Simulation summary

With hybrid DFT (HSE06), we obtain for interstitial H near the interface of nitrided SiO2 on 4H-SiC(11-20) (1.5 Å into the amorphous SiO2 from interface 2, bonded to 1 N at charge +1, bonded to 1 Si at charge -1, Fermi level at the VBM of 4H-SiC, against H2 molecules) (remark: one site in one model; the defect moves or rebonds away from this site; not checked against measurements) a defect formation energy E$_{f}$ for q = 0 of 2.09 eV.